Calculated properties

Ba6Ge2N [P21/c]
functional: r²SCAN
ΔE_f: -0.62 eV atom⁻¹

Zn₃MgS₄ [Pm]
functional: r²SCAN
Mg a-axis RMS displacement at 298 K: 0.109 Å
RMS atomic displacement (Mg, b axis, 298 K): 0.106 Å
rms displacement of Mg along c at 298 K: 0.105 Å
Zn a-axis RMS displacement at 298 K: 0.104 Å
RMS atomic displacement (Zn, b axis, 298 K): 0.105 Å
rms displacement of Zn along c at 298 K: 0.105 Å

Ca3Au2Al7 [R-3m]
functional: r²SCAN
Au-site V_zz: -15.8 ×10²¹ V/m²
asymmetry parameter η of the Au EFG tensor: 0.00
magnitude of the Au quadrupole coupling constant: 209 MHz
highest ν_NQR(Au): 105 MHz

monoclinic Cu₆Sn₅(110)/rhombohedral Bi(011̄2) junction
functional: r²SCAN+rVV10
remark: the work of separation and contact potential missed their lab checks
W_sep: 0.87 J/m2
contact potential difference Φ(Cu₆Sn₅) − Φ(Bi): 0.35 eV

EuPaIr2 [Pmmn], 193Ir Mössbauer spectrum
functional: r²SCAN
nuclear quadrupole splitting of Ir: -6.26 mm/s
Ir-site V_zz: -40.6 ×10²¹ V/m²
asymmetry parameter η of the Ir EFG tensor: 0.08

P63/mmc CuS(0001) on P-3c1 Mg4Nb2O9(0001)
functional: r²SCAN+rVV10
remark: this method failed a lab check: work of separation
W_sep: 0.59 J/m2

Al₉Fe₃La [C2/m]
functional: r²SCAN + spin-orbit coupling
MCA constant: 0.017 MJ/m³
MAE: 0.0073 meV per magnetic atom
magnetic anisotropy field H_K: 0.15 T
hardness parameter κ: 0.50
upper limit of the energy product: 17 kJ/m³

PuHgCuO₅ [C2/c]
functional: r²SCAN+U
Hg-site V_zz: -58.9 ×10²¹ V/m²
asymmetry parameter η of the Hg EFG tensor: 0.43

LiOH·H2O [C2/m], at 300 K
functional: r²SCAN+rVV10
percentage contribution of four-phonon processes to the scattering of heat-carrying phonons: 12
off-diagonal contribution to lattice thermal conductivity in percent: 9

Ba4PdP [P2/m]
functional: r²SCAN+rVV10
magnetic moment per atom: 0.00 Bohr magnetons per atom

GaAu₂Ca₆ [Fmmm]
functional: r²SCAN
Au-site V_zz: -4.85 ×10²¹ V/m²
asymmetry parameter η of the Au EFG tensor: 0.07
magnitude of the Au quadrupole coupling constant: 64.2 MHz
highest ν_NQR(Au): 32.1 MHz

VSmO₃ [P2₁/c]
functional: r²SCAN+U
remark: 4f levels left out
E_above_hull: 0.0 meV per atom
mass density: 7.11 g/cc
M_tot (excl. 4f): 0.00 μB per formula unit
experiment: VSmO3 (perovskite, Pnma): density = 7.03 g/cm³ (from unit-cell volume)